1. interstitial H near the interface of HfO2 on In-terminated InAs(001), 6.2 Å into the InAs from interface 1, the upper cation-terminated (001) face of InAs against HfO2, bonded to 1 As at charge +1, bonded to 1 In at charge -1: TASK (remark: one site in one model; its depth differs with its charge; the same calculation in HSE06 missed its lab check) effective correlation energy U (charge 0) -0.80 eV
2. a Si vacancy near the interface of SiO2 on Si(001) (model 3), 3.4 Å into the Si from interface 1, at a site bonded to 4 Si: HISS (remark: one site in one model; a nearby site is lower; a lower state of another sort isn't counted; includes a wider rearrangement of the stack; the same calculation in HSE06 missed its lab check) effective correlation energy U (charge -1) 0.50 eV